Computed values

Compound & Symmetry & System & Method & Remark & Result \\
\hline
diamond-cubic Ge & - & H-Sb pair (H_i–Sb_Ge), at the measured lattice, charge 0, atom: Ge with 1 H at 1.60 Å, 3 Ge at 2.42 Å and 1 Sb at 3.03 Å, 1.6 Å from the defect & HSE06 ΔSCF on r2SCAN geometries & such values missed their lab check; one k-point can split like atoms by about 0.3 eV & Ge 2p core-level shift (CLS) referenced to the ideal bulk crystal -0.23 eV \\
SiO2(101) (α-cristobalite, single SiOH: 4.9 nm⁻²) & - & Si atom (in C3H9O5Si; bonded to 3 O, and to O of the surface) of the adsorbed product of the step O-SiMe(OMe)2* + O3 → O-Si(OMe)2(OOOMe)* (earlier: SiMe(OMe)3 binds at O-H and loses OMe as MeOH), coverage 0.61 per nm² & HSE06 ΔSCF on r2SCAN+rVV10 geometries & its lab check passed, but had no case like this; the product may have lower forms & BE(Si 2p3/2) relative to E_vac of the surface prior to adsorption (single-line experimental calibration) 108.67 eV; Si 2p3/2 core-level shift with respect to the substrate line -0.02 eV \\
wurtzite AlN & P63mc & vacancy-Ge pair (V_N–Ge_Al), net spin 1 μB at charge +1 and 0 μB at charge 0 & r2SCAN & such energies were too low in their lab check & vertical transition energy for radiative electron capture, initial charge state +1 1.21 eV; Franck-Condon photoionization energy for electron release from charge 0 2.80 eV; vertical emission energy for radiative capture of a hole by the defect in charge state 0 2.11 eV; vertical absorption energy for exciting a valence band electron to the defect at charge +1 3.70 eV \\
reaction Ti(N(CH3)2)2Cl2(g) + 4 SiH4(g) → TiSi2(s) + 2 CH3NCH2(g) + 2 SiH3Cl(g) + 6 H2(g) & - & - & ωB97M(2) with measured sublimation enthalpies and rev-vdW-DF2's formation energy of the solid & the same calculation in ωB97M-V missed its lab check & ΔH_rxn(298 K) 1.94 eV \\
Re monomer at a B step, the kind with triangular microfacets, on Re(0001) & - & - & transition-state theory on PBEsol with r2SCAN+rVV10's prefactor & the same calculation in r2SCAN+rVV10 missed its lab check on barriers & terrace site-to-site jump frequency per path at 25 °C 2900 s⁻¹; terrace site-to-site jump frequency per path at 100 °C 180000 s⁻¹; terrace site-to-site jump frequency per path at 250 °C 2e+07 s⁻¹; terrace site-to-site jump frequency per path at 400 °C 2.7e+08 s⁻¹ \\
TiO2 (anatase, 12 f.u.) with Ti partially replaced by 2 Zn and 4 Sb & - & lowest arrangement found, stress-free, space group Cc, the ideal anatase cell's axes a ≤ b & LDA & not checked against measurements & unit cell parameter a 3.812 Å; unit-cell edge length b 3.826 Å; lattice constant c 9.753 Å; volume per formula unit 35.56 Å^3 \\
O vacancy near the o-Hf0.5Zr0.5O2(100)/a-Al2O3 interface & - & 0.8 Å into the orthorhombic Hf0.5Zr0.5O2 from interface 1, at a site bonded to 1 Al + 1 Hf + 1 Zr & HSE06 & one site in one model & net spin moment, q = +1 1 Bohr magnetons; shortest Al–Hf separation across the vacancy, charge state +1 3.12 Å; largest atomic Hirshfeld spin population, on Zr, charge state +1 0.29 Bohr magnetons \\
(0001)-oriented α-Al2O3 with a hydroxylated surface, 15.3 bridge-bonded OH per nm² & - & reaction O-H* + (O)2ZrCl2* → (O)3ZrCl* + HCl (later ligand exchange; following O-H* + ZrCl4 → O-ZrCl3* + HCl and then O-H* + O-ZrCl3* → (O)2ZrCl2* + HCl; the grafted Zr is bonded to two O and one OH of the surface), 1.37 nm² cell & r2SCAN+rVV10 & this method missed its lab check on barriers; a higher saddle may lie on the way; other bonds change too; the products lie above the transition state; the saddle covers only part of the step & activation energy E_a 1.21 eV; energetic span of the reaction path, desorption included (largest rise from any state to a later one) 1.59 eV \\
the aqueous oxidation of the Cd-Se bond of Cd(OH)(H2O)2-SeH (a cluster model of CdSe) by H2O2 & - & 3 further explicit waters, etchant at 1 mol/L, multistep oxidation & LC-ωPBE-D3(BJ)/SMD//B3LYP-D4 & this method missed its lab check; includes the metal's uptake of water; the metal may hold too few waters & reactant-complex free energy at 25 °C, referenced to the free reactants -3.7 kJ/mol; G(TS1) − ΣG(isolated reactants) at 25 °C (Cd–O bond formation and 2 H transfers) 11.8 kJ/mol; G(intermediate) − G(separated reactants) at 25 °C (bond intact, new non-aqua ligand on the metal) 1.4 kJ/mol; ΔG(TS2) vs. separated reactants (Se–O forming, Cd–Se and O–O breaking, H transfer, 25 °C) 137.0 kJ/mol; ΔG(separated reactants → product complex) at 25 °C -137.9 kJ/mol \\
amorphous In-Ga-Zn oxide (In:Ga:Zn = 1:1:2) & - & O atom (bonded to 2 Ga and 1 Zn; 2.84 Å from the defect) at interstitial H (charge +1; as a hydroxyl; nearest metals Zn at 2.5 Å, Zn at 2.5 Å, In at 2.7 Å, In at 2.7 Å and In at 2.7 Å) & LAK on r2SCAN geometries & such values missed their lab check; a learned potential made the glass; includes a lasting rearrangement of the glass & ¹⁷O QCC (C_Q) 4.27 MHz \\
short-circuited Cu(001)/PbTiO3(001)/Cu(001) capacitor with a tetragonal P4mm film & - & 17 cation planes thick, ending in TiO2, fcc Cu strained to fit the film, abrupt single-domain model & r2SCAN+rVV10 & not checked against measurements; the electrode is strained by up to 8.7%; carriers spilled into the film in r2SCAN+rVV10, so barriers and fields reflect a pinned band edge, not the interface & zero-field out-of-plane polarisation of the structure at the centre of the film 67.7 μC/cm²; electric displacement field at the center of the film 65.8 μC/cm² \\
dimerized Si(100) (2×1) fully covered by NH2/H pairs, one per dimer, with the NH2 groups in line along one side of the row & - & C atom (in C5H2F6O2; bonded to H and 2 C) of reacted hexafluoroacetylacetone (enol) (inserted into a surface Si-Si bond), coverage 0.85 per nm² & r2SCAN on r2SCAN+rVV10 geometries & other products may be lower & ground-state QTAIM charge of C 0.04 e; Bader charge on C in the core-hole state, including the charge of the hole -1.22 e; screening electrons gained by the adsorbate with the core hole (Bader count, which overstates charge transfer) 0.21 \\
amorphous In-Zn-O with In:Zn = 5:1 & - & O atom (bonded to 4 In at 2.10 to 2.29 Å), defect-free, quenched sample 4 & r2SCAN with semicore states & such values missed their lab check; a learned potential made the glass & ¹⁷O QCC (C_Q) 3.33 MHz \\
gaseous CoCp(PF3) & - & name: (cyclopentadienyl)(trifluorophosphine)cobalt & ωB97M-V//ωB97X-D3(BJ) & - & spin degeneracy of the electronic ground state 3 \\
amorphous In-Ga-Zn oxide (In:Ga:Zn = 3:1:1) & - & O atom (bonded to 2 In and 1 Ga; 3.52 Å from the defect) at interstitial H (charge +1; as a hydroxyl; nearest metals Zn at 2.2 Å, In at 2.4 Å, In at 2.6 Å, Ga at 2.6 Å and In at 2.9 Å) & r2SCAN & not checked against measurements; a learned potential made the glass; without the cell's charged background, about 0.2 eV higher per unit of positive charge; with the core hole its sign may differ & O 1s binding energy shift without final-state effects, relative to the O average in the defect-free film 0.14 eV; initial-state O 1s core-level binding energy shift relative to the same atom in the defect-free structure 0.32 eV \\
an O vacancy near the interface of amorphous HfO2 on amorphous SiO2 (model 2) & - & 0.3 Å into the amorphous HfO2 from interface 1 & TASK & one site in one model; a metastable level in HSE06; a lower structure may be missing; the same calculation in HSE06 missed its lab check & E_t − E_v (+2/+1), a-HfO2 4.33 eV \\